DFT results

| Compound | Space group | System | Functional | Remark | V/N [Å3/atom] |
|---|---|---|---|---|---|
| TlIn4IBr4 | Imm2, no. 44 | - | hybrid DFT (HSE06) | - | 39 |
| VWSi2C4 | P3m1, no. 156 | - | hybrid DFT (HSE06) | - | 11 |
| Hf2NbRh6Zn3 | Immm, no. 71 | -1.5% strain applied along the [010] axis | DFT (r2SCAN) | - | 15 |
| In4AlN4Sb | R3m | - | DFT (PBEsol) | - | 18 |
| Pb2CaBiBr2Cl | P4/mmm, no. 123 | - | hybrid DFT (HSE06) | - | 35 |
| Sr2CoZnO2Se2 | P3m1, no. 156 | -0.5% strain applied along the [11-20] axis | hybrid DFT (HSE06) | not the ground state | 21 |
| KNa2Au3SbP | R3m | - | DFT (r2SCAN) | - | 25 |
| AlGeP | P3m1, no. 156 | - | PET-OMat-S (machine-learned potential) | - | 22 |
| CdGeTeO6 | P312, no. 149 | - | BEEF-vdW | - | 13 |
| Na4HClBr2 | P2/m, no. 10 | - | hybrid DFT (HSE06) | - | 23 |
| KMg4As3 | R-3m, no. 166 | - | PET-MAD-S 1.6 (machine-learned potential) | - | 25 |
| Li3Ga | Fm-3m, no. 225 | under biaxial strain of -3.6% in the (110) plane | HSEsol | - | 15 |